{"compound": "[Au(C2H3N3)(OH)(H2O)2]2+ in water", "system": "square planar, singlet, ligand bound by 1 ring N, protonated at ring N; ligand, in any protonation state: 1,2,4-triazole", "method": "B3LYP-D4/C-PCM with 12 explicit outer waters", "mean bond length from Au to the ligand's ring N [Å]": 2.009, "mean bond length from Au to hydroxide [Å]": 1.956, "mean bond length from Au to water [Å]": 2.029, "number of hydrogen bonds donated to the outer waters": 6, "number of hydrogen bonds accepted from the outer waters": 2}
{"compound": "Au(C3H4N2)(H2O)⁺ (aq)", "system": "linear, singlet, ligand bound by 1 ring N, protonated at ring N; ligand, in any protonation state: pyrazole", "method": "B3LYP-D4/C-PCM with 12 explicit outer waters", "mean bond length from Au to the ligand's ring N [Å]": 2.011, "mean bond length from Au to water [Å]": 2.059, "number of hydrogen bonds donated to the outer waters": 3, "number of hydrogen bonds accepted from the outer waters": 1}
{"compound": "[Au(C2H3N3)(OH)] (solvent: water)", "system": "linear, singlet, ligand bound by 1 ring N, protonated at ring N; ligand, in any protonation state: 1,2,4-triazole", "method": "B3LYP-D4/C-PCM with 12 explicit outer waters", "mean bond length from Au to the ligand's ring N [Å]": 2.022, "mean bond length from Au to hydroxide [Å]": 2.020, "number of hydrogen bonds donated to the outer waters": 2, "number of hydrogen bonds accepted from the outer waters": 3}